amorphous GeSe network, reaction Ge-Se + CH3OH → Ge-OCH3 + H-Se of one molecule with one Ge-Se bond, at one 2.58 Å bond picked as typical, with the attacked Ge bonded to 2 Se and 1 Ge, and the leaving Se to 3 Ge at angles of 92° and 93° to the bond | rev-vdW-DF2 on r2SCAN+rVV10 geometries (remark: not checked against measurements; a learned potential made the glass; includes a lasting rearrangement of the glass) | energy of the molecule beside the bond before it reacts (relative to the free gas and the empty glass): -0.01 eV